With DFT-HSE06, we obtain for P_O in low quartz (SiO2) (charge 0, spin 1/2, about C1 symmetry, nucleus: O with 2 Si at 1.61 Å, 2.97 Å from the atom with the most spin) a smallest-magnitude principal value of the ¹⁷O hyperfine tensor of -8.16 MHz, an intermediate-magnitude principal value of the ¹⁷O hyperfine tensor of -8.19 MHz, a ¹⁷O principal hyperfine coupling constant (largest in magnitude) of -14.7 MHz and a core-polarisation term of the isotropic ¹⁷O HFCC of 1.43 MHz.